When Va_Si–H_i in 3C-SiC (3C polytype, charge -1, spin 1, about C3v symmetry, nucleus: C with 3 Si at 1.83 Å, with the most spin, mean of 3 alike) is calculated with r2SCAN on HSE06 geometries (remark: in a test radical the isotropic part was over 25% off the all-electron value), the A_iso(¹³C) is 76.7 MHz and the anisotropic ¹³C HFC A_aniso (A∥ = A_iso + 2A_aniso) is 23.8 MHz.

We ran r2SCAN on HSE06 geometries on the Al_C defect in cubic C [#227] (charge +1, spin 1, about C3v symmetry, nucleus: C with 3 C at 1.51 Å and 1 Al at 1.76 Å, 2.93 Å from the atom with the most spin) (remark: probably depends on the cell's size; in a test radical the isotropic part was over 25% off the all-electron value) and found that its A_iso(¹³C) is -1.64 MHz and its anisotropic ¹³C HFC A_aniso (A∥ = A_iso + 2A_aniso) is -0.37 MHz.